Simulation summary

| formula | space group | method | mean atomic volume [Å³ per atom] |
|---|---|---|---|
| Sc6Hf2C7 | Fm-3m | r²SCAN | 13.7 |